Simulation summary

* Hf2CrMn in #225, -3% uniaxial deformation along [111]: r²SCAN+SOC calculated band gap Eg 0.00 eV
* Lu4ZrAg5 in #123: MGGAC calculated band gap Eg 0.00 eV
* Co21NiPt2 in Immm: DFT (PBEsol) calculated band gap Eg 0.00 eV
* AuAlSe2 in #122, keeping the AgAlSe2 lattice: HSE06 hybrid DFT calculated band gap Eg 1.11 eV